Calculated properties

SrZnB2O5 (space group C2221) / PBE / calculated density 3.75 g/cm^3 / energy above the convex hull of competing phases 21 meV per atom / atomization energy per atom 5.83 eV per atom
Pd4CuHg2Sn (space group Cmmm, no. 65) / r2SCAN / calculated density 12.64 g/cm^3 / energy above the convex hull of competing phases 58 meV per atom / atomization energy per atom 3.32 eV per atom / electronic density of states at the Fermi level N(EF) 0.36 per eV per atom
ZrOSe (space group P4/nmm, no. 129) / r2SCAN+D4 / calculated density 6.91 g/cm^3 / energy above the convex hull of competing phases 39 meV per atom
K3Mn4O8 (space group C2/m) / r2SCAN / calculated density 3.98 g/cm^3 / atomization energy per atom 4.55 eV per atom
LaSbF8 (space group Cccm, no. 66) / r2SCAN / calculated density 3.85 g/cm^3 / energy above the convex hull of competing phases 18 meV per atom / atomization energy per atom 4.59 eV per atom
KAgO2 (space group C2/m) / r2SCAN / calculated density 4.57 g/cm^3 / energy above the convex hull of competing phases 12 meV per atom / atomization energy per atom 3.12 eV per atom
TaVCoB5 (space group Cmcm, no. 63) / r2SCAN / calculated density 8.60 g/cm^3 / energy above the convex hull of competing phases 31 meV per atom / atomization energy per atom 6.66 eV per atom / electronic density of states at the Fermi level N(EF) 0.33 per eV per atom
SbO2F (space group P2_1/c, no. 14) / PBEsol / calculated density 5.35 g/cm^3